Calculated properties

| Formula | Space group | Functional | Remark | F K-edge XANES first-peak cross section (BSE) [Mb] |
|---|---|---|---|---|
| LiTl4F5 | I4/m, no. 87 | the Bethe-Salpeter equation for an X-ray absorption spectrum (on r2SCAN's bands) | at one of F's 2 sites | 1.52 |
| Ca2BiF | P21/c, no. 14 | the Bethe-Salpeter equation for an X-ray absorption spectrum (on r2SCAN's bands) | - | 1.12 |